First-principles data

We ran r²SCAN + T-matrix and Boltzmann transport on a Co(i) center in zincblende silicon carbide (1E20 defects/cc, defect charge -1, free-carrier scattering off) (remark: this method missed its lab check on dopants that give free carriers; the defect's scattering is probably a little low; may not be converged in the phonon mesh) and found that its lattice thermal conductivity κL at 200 K is 327 W/mK, its lattice thermal conductivity κL at 400 K is 182 W/mK and its lattice thermal conductivity κL at 600 K is 129 W/mK.